{"compound": "δ-TaN", "space_group": "Fm-3m", "system": "(331) surface, ending in half a plane of Ta over N", "method": "r²SCAN", "WF [eV]": 4.01, "experimental value": "TaN (phase not stated): work function = 4.3 eV (film, approximate, gate metal)"}
{"compound": "Cr1 Rh1 Ti2", "space_group": "P4/mmm, No. 123", "system": "(100) surface plane, outermost layer CrRh, subsurface 2 Ti", "method": "r²SCAN", "WF [eV]": 4.00}